Simulation summary

With PBEsol, we obtain for tetragonal GeHfO3 in #87 a V/N of 15 Å^3/atom.
With PBEsol, we obtain for monoclinic Ge6SSe3Te2 in #12 a V/N of 22 Å^3/atom.
With SevenNet-l3i5 (machine-learned potential), we obtain for tetragonal CoMnSr2O6 in #123 a V/N of 12 Å^3/atom.
Calculations on tetragonal FeRuSr2O6 in #123 ([110] axis strained uniaxially by +1.5%) with PBEsol yield a V/N of 12 Å^3/atom.
With PBE, we obtain for Rb2AgCrF6 in Fm-3m (-1% uniaxial strain along [110]) a V/N of 17 Å^3/atom.
Calculations on cubic BiRb3 ([111] axis strained uniaxially by +0.75%) with PET-OMat-S (machine-learned potential) yield a V/N of 48 Å^3/atom.
With PET-OMat-S (machine-learned potential), we obtain for orthorhombic MoWTa2C4 in #38 (+1.5% (010) biaxial strain) a V/N of 11 Å^3/atom.
Calculations on trigonal Ge2BiGaTe5 in #156 with r2SCAN+rVV10 yield a V/N of 29 Å^3/atom.